First-principles data

Calculations on HCHO on H-terminated Si₀.₅Ge₀.₅(100)-(2×1), with one H per dimer atom (coverage 0.82 per nm², intact) with r2SCAN+rVV10 (remark: one random arrangement of the alloy; at best metastable, as a reacted form is lower in r2SCAN+rVV10) yield a surface deformation energy of 0.01 eV, a deformation energy of the adsorbate of 0.01 eV, an adsorbate-surface interaction energy E_int at the adsorbed geometry of -0.29 eV, a dispersion component of the adsorption energy from the nonlocal correlation functional of -0.15 eV, a change in zero-point vibrational energy on adsorption of 0.04 eV and a highest-frequency harmonic mode of the adsorbate of 2933 cm^-1.
Calculations on SiCl₄ on an otherwise clean Pt(111) surface (coverage 0.94 per nm², intact) with r2SCAN+rVV10 (remark: partly dissociated, with a bond stretched by over 18%; at best metastable, as a reacted form is lower in r2SCAN+rVV10) yield a surface deformation energy of 0.21 eV, a deformation energy of the adsorbate of 4.19 eV, an adsorbate-surface interaction energy E_int at the adsorbed geometry of -5.49 eV, a dispersion component of the adsorption energy from the nonlocal correlation functional of -0.71 eV, a change in zero-point vibrational energy on adsorption of -0.01 eV and a highest-frequency harmonic mode of the adsorbate of 569 cm^-1.
Calculations on acetic acid adsorbed on Ge(100)-(2×1), with one H on each dimer atom (coverage 0.78 per nm², intact) with r2SCAN+rVV10 yield a surface deformation energy of 0.01 eV, a deformation energy of the adsorbate of 0.01 eV, an adsorbate-surface interaction energy E_int at the adsorbed geometry of -0.40 eV and a dispersion component of the adsorption energy from the nonlocal correlation functional of -0.22 eV.
With r2SCAN+rVV10, we obtain for N₂O adsorbed on Si(100)-(2×1) with one OH and one H per dimer, all OH on the same side of the row (coverage 0.85 per nm², intact) (remark: at best metastable, as a reacted form is lower in r2SCAN+rVV10) a surface deformation energy of 0.06 eV, a deformation energy of the adsorbate of 0.00 eV, an adsorbate-surface interaction energy E_int at the adsorbed geometry of -0.33 eV, a dispersion component of the adsorption energy from the nonlocal correlation functional of -0.13 eV, a change in zero-point vibrational energy on adsorption of 0.02 eV and a highest-frequency harmonic mode of the adsorbate of 2362 cm^-1.
With r2SCAN+rVV10, we obtain for acetylacetone (enol) adsorbed on bare rutile SnO2(110) (coverage 0.78 per nm², intact) (remark: at best metastable, as a reacted form is lower in r2SCAN+rVV10) a surface deformation energy of 0.25 eV, a deformation energy of the adsorbate of 0.17 eV, an adsorbate-surface interaction energy E_int at the adsorbed geometry of -2.64 eV and a dispersion component of the adsorption energy from the nonlocal correlation functional of -0.56 eV.
With r2SCAN+rVV10, we obtain for CF adsorbed on Ru(0001), with a quarter layer of O in hcp hollows (2×2) (coverage 0.99 per nm², intact) (remark: at best metastable, as a reacted form is lower in r2SCAN+rVV10) a surface deformation energy of 0.27 eV, a deformation energy of the adsorbate of 0.04 eV, an adsorbate-surface interaction energy E_int at the adsorbed geometry of -5.28 eV, a dispersion component of the adsorption energy from the nonlocal correlation functional of -0.20 eV, a change in zero-point vibrational energy on adsorption of 0.10 eV and a highest-frequency harmonic mode of the adsorbate of 1183 cm^-1.
Calculations on Mo(C₆H₆)₂ on a (2×1)-O overlayer at threefold hollows on W(110), θ_O = 1/2 ML (coverage 0.88 per nm², intact) with r2SCAN+rVV10 yield a surface deformation energy of 0.03 eV, a deformation energy of the adsorbate of 0.01 eV, an adsorbate-surface interaction energy E_int at the adsorbed geometry of -1.30 eV and a dispersion component of the adsorption energy from the nonlocal correlation functional of -0.63 eV.
Calculations on Sn(NMe2)4 adsorbed on TiN(111), with a full layer of O in the places of the next N, and H on one O in three (coverage 1.08 per nm², intact) with r2SCAN+rVV10 (remark: an idealized termination; at best metastable, as a reacted form is lower in r2SCAN+rVV10) yield a surface deformation energy of 0.00 eV, a deformation energy of the adsorbate of 0.03 eV, an adsorbate-surface interaction energy E_int at the adsorbed geometry of -0.83 eV and a dispersion component of the adsorption energy from the nonlocal correlation functional of -0.64 eV.
Calculations on Zr(NEtMe)4 adsorbed on α-cristobalite SiO2(101) with 4.9 Si-CH3 per nm² (coverage 0.61 per nm², intact) with r2SCAN+rVV10 yield a surface deformation energy of 0.04 eV, a deformation energy of the adsorbate of 0.05 eV, an adsorbate-surface interaction energy E_int at the adsorbed geometry of -0.72 eV and a dispersion component of the adsorption energy from the nonlocal correlation functional of -0.55 eV.
Calculations on atomic F adsorbed on bare GaAs(110) (coverage 0.74 per nm²) with r2SCAN+rVV10 yield a surface deformation energy of 0.96 eV, an adsorbate-surface interaction energy E_int at the adsorbed geometry of -4.74 eV, a dispersion component of the adsorption energy from the nonlocal correlation functional of -0.05 eV, a change in zero-point vibrational energy on adsorption of 0.05 eV and a highest-frequency harmonic mode of the adsorbate of 622 cm^-1.
Calculations on Hf(NMe2)4 adsorbed on bare β-Ga2O3(010) (coverage 0.73 per nm², intact) with r2SCAN+rVV10 (remark: partly dissociated, with a bond stretched by over 18%; the surface is metastable, as it has a lower form; a bond of the surface opens) yield a surface deformation energy of 2.67 eV, a deformation energy of the adsorbate of 4.47 eV, an adsorbate-surface interaction energy E_int at the adsorbed geometry of -12.75 eV and a dispersion component of the adsorption energy from the nonlocal correlation functional of -1.10 eV.
Calculations on Si₂H₆(ads) on bare cubic-phase TaN(100), distorted (coverage 0.65 per nm², intact) with r2SCAN+rVV10 (remark: distant slab atoms move, so it may depend on the cell's size; the thin slab distorts; the surface is metastable, as it has a lower form; at best metastable, as a reacted form is lower in r2SCAN+rVV10) yield a surface deformation energy of 0.44 eV, a deformation energy of the adsorbate of 3.22 eV, an adsorbate-surface interaction energy E_int at the adsorbed geometry of -5.17 eV and a dispersion component of the adsorption energy from the nonlocal correlation functional of -0.43 eV.
Calculations on SiH₃(NiPr₂) adsorbed on H-terminated 4H-SiC(0001), with one H on each top Si atom (coverage 1.02 per nm², intact) with r2SCAN+rVV10 yield a surface deformation energy of 0.00 eV, a deformation energy of the adsorbate of 0.00 eV, an adsorbate-surface interaction energy E_int at the adsorbed geometry of -0.41 eV and a dispersion component of the adsorption energy from the nonlocal correlation functional of -0.36 eV.
Calculations on H₂O adsorbed on the bare a-InGaZnO₄ surface (a = amorphous) (coverage 0.86 per nm², intact) with r2SCAN+rVV10 (remark: one small patch, and a learned potential made the glass; at best metastable, as a reacted form is lower in r2SCAN+rVV10) yield a surface deformation energy of 0.31 eV, a deformation energy of the adsorbate of 0.14 eV, an adsorbate-surface interaction energy E_int at the adsorbed geometry of -1.90 eV, a dispersion component of the adsorption energy from the nonlocal correlation functional of -0.10 eV, a change in zero-point vibrational energy on adsorption of 0.09 eV and a highest-frequency harmonic mode of the adsorbate of 3829 cm^-1.
Calculations on atomic F adsorbed on bare CoSi2(111), ending in a Si-Co-Si trilayer (coverage 0.91 per nm²) with r2SCAN+rVV10 yield a surface deformation energy of 0.14 eV, an adsorbate-surface interaction energy E_int at the adsorbed geometry of -5.09 eV, a dispersion component of the adsorption energy from the nonlocal correlation functional of -0.06 eV, a change in zero-point vibrational energy on adsorption of 0.06 eV and a highest-frequency harmonic mode of the adsorbate of 839 cm^-1.
Calculations on atomic O adsorbed on bare Cu(110) (coverage 0.93 per nm²) with r2SCAN+rVV10 yield a surface deformation energy of 0.30 eV, an adsorbate-surface interaction energy E_int at the adsorbed geometry of -4.98 eV, a dispersion component of the adsorption energy from the nonlocal correlation functional of -0.10 eV, a change in zero-point vibrational energy on adsorption of 0.05 eV and a highest-frequency harmonic mode of the adsorbate of 403 cm^-1.
Calculations on OH/NiAl(110), clean surface (coverage 1.08 per nm², intact) with r2SCAN+rVV10 (remark: a lower site may have been missed) yield a surface deformation energy of 0.11 eV, a deformation energy of the adsorbate of 0.01 eV, an adsorbate-surface interaction energy E_int at the adsorbed geometry of -3.85 eV, a dispersion component of the adsorption energy from the nonlocal correlation functional of -0.11 eV, a change in zero-point vibrational energy on adsorption of 0.12 eV and a highest-frequency harmonic mode of the adsorbate of 3737 cm^-1.
Calculations on CF₄ on an initially clean TiO₂(101) surface, anatase polymorph (coverage 0.86 per nm², intact) with r2SCAN+rVV10 yield a surface deformation energy of 0.01 eV, a deformation energy of the adsorbate of 0.02 eV, an adsorbate-surface interaction energy E_int at the adsorbed geometry of -0.36 eV, a dispersion component of the adsorption energy from the nonlocal correlation functional of -0.18 eV, a change in zero-point vibrational energy on adsorption of 0.02 eV and a highest-frequency harmonic mode of the adsorbate of 1268 cm^-1.
With r2SCAN+rVV10, we obtain for SiMe3(NHSiMe3) adsorbed on bare RuAl(110) (coverage 1.00 per nm², intact) (remark: at best metastable, as a reacted form is lower in r2SCAN+rVV10) a surface deformation energy of 0.04 eV, a deformation energy of the adsorbate of 0.16 eV, an adsorbate-surface interaction energy E_int at the adsorbed geometry of -1.35 eV and a dispersion component of the adsorption energy from the nonlocal correlation functional of -0.68 eV.
With r2SCAN+rVV10, we obtain for bis(1-dimethylamino-2-propoxo)nickel adsorbed on hydroxylated α-Al2O3(0001), with 15.3 bridging OH per nm² (coverage 0.73 per nm², intact) a surface deformation energy of 0.12 eV, a deformation energy of the adsorbate of 0.16 eV, an adsorbate-surface interaction energy E_int at the adsorbed geometry of -1.62 eV and a dispersion component of the adsorption energy from the nonlocal correlation functional of -0.80 eV.
With r2SCAN+rVV10, we obtain for RuCp2 adsorbed on bare wurtzite ZnO(10-10) (coverage 0.75 per nm², intact) a surface deformation energy of 0.52 eV, a deformation energy of the adsorbate of 0.25 eV, an adsorbate-surface interaction energy E_int at the adsorbed geometry of -1.87 eV and a dispersion component of the adsorption energy from the nonlocal correlation functional of -0.57 eV.
Calculations on SF₆ on the (0001) face of hydroxylated hexagonal La₂O₃ with 10.0 OH/nm² (coverage 0.83 per nm², intact) with r2SCAN+rVV10 (remark: one of several forms of this termination; the surface is metastable, as it has a lower form; at best metastable, as a reacted form is lower in r2SCAN+rVV10) yield a surface deformation energy of 0.01 eV, a deformation energy of the adsorbate of 0.00 eV, an adsorbate-surface interaction energy E_int at the adsorbed geometry of -0.39 eV and a dispersion component of the adsorption energy from the nonlocal correlation functional of -0.29 eV.
With r2SCAN+rVV10, we obtain for Hf(NMe2)4 adsorbed on bare C54-TiSi2(001) (coverage 0.64 per nm², intact) (remark: the thin slab distorts; the surface is metastable, as it has a lower form) a surface deformation energy of 0.43 eV, a deformation energy of the adsorbate of 3.28 eV, an adsorbate-surface interaction energy E_int at the adsorbed geometry of -7.17 eV and a dispersion component of the adsorption energy from the nonlocal correlation functional of -1.07 eV.
Calculations on octafluorocyclobutane adsorbed on hydroxylated monoclinic HfO2(-111), with 2.3 terminal OH, 2.3 bridging OH and 2.3 H2O per nm² (coverage 0.76 per nm², intact) with r2SCAN+rVV10 yield a surface deformation energy of 0.02 eV, a deformation energy of the adsorbate of 0.02 eV, an adsorbate-surface interaction energy E_int at the adsorbed geometry of -0.60 eV and a dispersion component of the adsorption energy from the nonlocal correlation functional of -0.40 eV.
Calculations on Si2Cl6 adsorbed on a free monolayer of MoS2, with one top S in 16 missing (coverage 0.72 per nm², intact) with r2SCAN+rVV10 yield a surface deformation energy of 0.00 eV, a deformation energy of the adsorbate of 0.03 eV, an adsorbate-surface interaction energy E_int at the adsorbed geometry of -0.57 eV and a dispersion component of the adsorption energy from the nonlocal correlation functional of -0.45 eV.
With r2SCAN+rVV10, we obtain for InMe3 adsorbed on bare MgO(100) (coverage 0.71 per nm², intact) a surface deformation energy of 0.18 eV, a deformation energy of the adsorbate of 0.21 eV, an adsorbate-surface interaction energy E_int at the adsorbed geometry of -1.70 eV and a dispersion component of the adsorption energy from the nonlocal correlation functional of -0.40 eV.
With r2SCAN+rVV10, we obtain for SiH₄ on a free-standing graphene monolayer (coverage 0.77 per nm², intact) a surface deformation energy of 0.00 eV, a deformation energy of the adsorbate of 0.00 eV, an adsorbate-surface interaction energy E_int at the adsorbed geometry of -0.21 eV, a dispersion component of the adsorption energy from the nonlocal correlation functional of -0.12 eV, a change in zero-point vibrational energy on adsorption of 0.03 eV and a highest-frequency harmonic mode of the adsorbate of 2236 cm^-1.
With r2SCAN+rVV10, we obtain for MoCl₅ on AlN(0001) with 75% of top Al sites capped by NH₂ and 25% by NH₃ (coverage 1.00 per nm², intact) (remark: the gap nearly closes, so it's sensitive to the cell and method; the slab has an unscreened polarization field; at best metastable, as a reacted form is lower in r2SCAN+rVV10) a surface deformation energy of 0.09 eV, a deformation energy of the adsorbate of 0.10 eV, an adsorbate-surface interaction energy E_int at the adsorbed geometry of -0.89 eV, a dispersion component of the adsorption energy from the nonlocal correlation functional of -0.41 eV, a change in zero-point vibrational energy on adsorption of 0.01 eV and a highest-frequency harmonic mode of the adsorbate of 455 cm^-1.
With r2SCAN+rVV10, we obtain for benzaldehyde adsorbed on bare α-MoO3(010) (coverage 0.77 per nm², intact) a surface deformation energy of 0.07 eV, a deformation energy of the adsorbate of 0.02 eV, an adsorbate-surface interaction energy E_int at the adsorbed geometry of -0.62 eV and a dispersion component of the adsorption energy from the nonlocal correlation functional of -0.28 eV.
Calculations on 3-hexyne adsorbed on Co(0001), with a full layer of H in fcc hollows (coverage 1.19 per nm², intact) with r2SCAN+rVV10 (remark: at best metastable, as a reacted form is lower in r2SCAN+rVV10) yield a surface deformation energy of 1.35 eV, a deformation energy of the adsorbate of 2.72 eV, an adsorbate-surface interaction energy E_int at the adsorbed geometry of -4.72 eV and a dispersion component of the adsorption energy from the nonlocal correlation functional of -0.63 eV.
With r2SCAN+rVV10, we obtain for HfCp2Me2 adsorbed on bare Mo(110) (coverage 0.89 per nm², intact) (remark: partly dissociated, with a bond stretched by over 18%; at best metastable, as a reacted form is lower in r2SCAN+rVV10) a surface deformation energy of 0.31 eV, a deformation energy of the adsorbate of 7.15 eV, an adsorbate-surface interaction energy E_int at the adsorbed geometry of -10.24 eV and a dispersion component of the adsorption energy from the nonlocal correlation functional of -1.28 eV.
With r2SCAN+rVV10, we obtain for H2O adsorbed on fluorinated bixbyite Y2O3(111), with 3.1 bridging F per nm² (coverage 0.52 per nm², intact) a surface deformation energy of 0.13 eV, a deformation energy of the adsorbate of 0.03 eV, an adsorbate-surface interaction energy E_int at the adsorbed geometry of -1.26 eV, a dispersion component of the adsorption energy from the nonlocal correlation functional of -0.10 eV, a change in zero-point vibrational energy on adsorption of 0.10 eV and a highest-frequency harmonic mode of the adsorbate of 3835 cm^-1.